crystal	symmetry	functional	occupation n_3d per V atom	occupied V 3d band centre relative to E_F [eV]	occupation n_4d per Ru atom	occupied Ru 4d band centre relative to E_F [eV]	occupation n_3p per Si atom	occupied Si 3p band centre relative to E_F [eV]
orthorhombic VRu3Si	Cmcm, #63	r2SCAN meta-GGA	3.7	-3.13	7.4	-3.11	2.8	-4.92